DFT results

RuTi in Pm-3m, H trapped at a vacancy of Ru, H next to 1 Ru and 4 Ti by RPBE on rescaled r2SCAN geometries (remark: not checked against measurements) → vacancy trapping energy of interstitial hydrogen neglecting zero-point energy (positive when trapping is favorable) 0.86 eV, H–vacancy binding energy (relative to interstitial H, positive for attraction, with r2SCAN ZPE correction) 0.89 eV
Sn-substituted HfO2 with the tetragonal P42/nmc structure and an Sn cation fraction of 3.12%, zero external stress, random alloy modelled by one Hf31SnO64 SQS by LDA (remark: the same calculation in r2SCAN+rVV10 missed its lab check) → relative energy (polar Pca2_1 phase = 0) 65.7 meV per formula unit
hydrogen-terminated silicon (100)-(2×1) with one hydrogen atom at each end of every dimer, band of the antisymmetric deformation of CH3 bonded to N (mixed with the antisymmetric deformation of CH3 bonded to C; the lower in wavenumber of 2 such; one mode per cell) at the reacting site after the step Si-H* + Hf(NEtMe)4 → Si-NEtMe* + HfH(NEtMe)3, simulation cell of 1.2 nm² by GGA-PBEsol (remark: not checked against measurements; the product may have lower forms; rough, from few k-points) → infrared band strength per cell, summed over the two in-plane axes 37 km/mol
freestanding single layer of puckered SnSe missing two neighboring selenium atoms from one plane by dielectric-dependent range-separated hybrid r2SCAN (remark: one charge is never the lowest in HSE06 (negative U); such values missed their lab check) → ε(0/-1) − Ev 1.46 eV, Ec − ε(0/-1) 0.73 eV, vacuum-aligned ε(0/-1) -3.62 eV